Al4In8P10SbAs in #8 was studied in revPBE (remark: doubtful: it includes the strain energy of another functional's geometry), where its energy relative to the composition-weighted average of In4Al2P5As and In4Al2P5Sb in their Pm forms equals 1.032 meV/atom.